WC predicts that yttrium dicarbide (P6/mmm) (in the unit cell of YB₂) has a theoretical bandgap of 0.0 eV. Measurements on unstrained YC2 (CaC2 type (C11a), body-centred tetragonal, I4/mmm) find a band gap of 0 eV (a metal, no gap).

HSE06 hybrid DFT predicts that orthorhombic lanthanum tantalate (biaxially strained by -1.5% in the (100) plane) has a theoretical bandgap of 4.9 eV.

HSE06 hybrid DFT predicts that RuCu3 (I4/mmm) has a theoretical bandgap of 0.0 eV.

HSE06 hybrid DFT gives SrCu (Cmcm) a theoretical bandgap of 0.0 eV.

r2SCAN meta-GGA gives ordered Sn₀.₂₅Ge₀.₂₅Si₀.₅O₂ (P2/m) a theoretical bandgap of 3.4 eV.

DFT-LDA gives HfSnO₄ (I4₁/amd) a theoretical bandgap of 2.6 eV.

HISS gives HfSnS4 (Cm) a theoretical bandgap of 2.4 eV.

N12-SX gives LuC₈ (P6/mmm) a theoretical bandgap of 0.0 eV.

DFT-LDA predicts that Si₅C₃ (I4̄2m) (uniaxial strain ∥ [001]: +3%, transverse dimensions constant) has a theoretical bandgap of 0.3 eV.

r2SCAN meta-GGA gives ordered PbSi₀.₅Ge₁.₅ (Cm) (under an applied pressure of 4 GPa) a theoretical bandgap of 0.0 eV.

DSH predicts that CsLiSnF6 (P312) (on the lattice of CsLiTiF6) has a theoretical bandgap of 11.9 eV.

evGW0@r2SCAN gives BaSi2 (P4332) (+1% uniaxial strain along [001]) (remark: doubtful) a theoretical bandgap of 0.3 eV. Experiment gives unstrained BaSi2 (Pnma) a band gap of 1.3 eV.

MN15-L predicts that Ra₂ZrSnO₆ (Fm3̄m) has a theoretical bandgap of 5.1 eV.

r2SCAN meta-GGA predicts that ordered MgS₀.₂Te₀.₈ (I4̄) has a theoretical bandgap of 3.1 eV.

HSE12s predicts that In2GaAlN4 (P-42m) (-1% biaxial strain in the (001) plane) has a theoretical bandgap of 2.0 eV.

HSE06 hybrid DFT predicts that Ca₂Pt₅AuAl₄ (Cmmm) (+1.5% [001] uniaxial strain) has a theoretical bandgap of 0.0 eV.